DFT results

compound & space group & theory & remark & ΔH$_{f}$ [eV atom⁻¹] \\
\hline
HfWO$_{5}$ & Pm & PBE & doubtful: it includes the strain energy of another functional's geometry & -2.65 \\
TaMoS$_{2}$Se$_{2}$ & P3m1 & vdW-DF-cx & doubtful: it includes the strain energy of another functional's geometry & -0.93 \\
Al$_{2}$NP & P3m1 & r2SCAN & - & -0.84 \\
MoPAs & Cmc2$_{1}$ & r2SCAN & - & -0.43 \\
Y2FeAlO6 & Fm-3m & PBE & - & -2.64 \\
Mg$_{3}$S$_{2}$Se & I4/mmm & PET-OMat-S (machine-learned potential) & - & -1.35 \\
Pb$_{3}$MgSe$_{4}$ & R$\bar{3}$m & PBE & - & -0.71 \\
InGaAlN3 & P3m1 & PBE & - & -0.50 \\
WTeO$_{6}$ & Pmma & rev-vdW-DF2 & - & -1.41 \\
ZnPbO$_{2}$ & P4mm & LDA & doubtful: it includes the strain energy of another functional's geometry & -1.17 \\
Fe$_{4}$Co$_{3}$Pd & Cmmm & PBE & - & -0.01 \\
LuYGa$_{2}$O$_{6}$ & P4/mmm & SevenNet-0 (machine-learned potential) & - & -2.42 \\
ZrFePdSi2 & I-4m2 & r2SCAN & doubtful: it includes the strain energy of another functional's geometry & -0.61 \\
Hf$_{3}$AlC & Pm$\bar{3}$m & PBEsol & - & -0.51 \\
CoPdFe & P$\bar{3}$m1 & MACE-MPA-0 (machine-learned potential) & - & 0.09 \\
Nb2B & P-3m1 & PET-OMat-S (machine-learned potential) & - & -0.31 \\